Computed values

Q: What does optB88-vdW give for Al4SbAs3 [P-43m]?
A: The calculated E$_{g}$ is 0.79 eV.

Task: estimate the DFT (PBE) result for the W$_{2}$MoSi$_{6}$(001) surface [C222] (6.6 Å film) (remark: doubtful: it includes the strain energy of another functional's geometry).
Answer: surface energy per unit area 2.05 J/m²

Q: What does DFT (PBEsol) give for the point defect C$_\text{N}$ (next to 3 Ge) in ordered Ge$_{1.5}$Si$_{1.5}$N$_{4}$ [P$\bar{6}$] (1 in 16)?
A: The lattice constant a is 7.918 Å, the lattice constant c is 2.998 Å, the average bond length at the dopant site (3 nearest neighbors) is 1.899 Å and the volumetric strain based on volume per atom is 1.116 %.

Q: What does DFT (PBE) give for the EuGe2-type calcium disilicide(11$\bar{2}$0) surface (3.9 Å film)?
A: The density of states within about 0.2 eV of the Fermi energy is 0.409 states/eV per atom.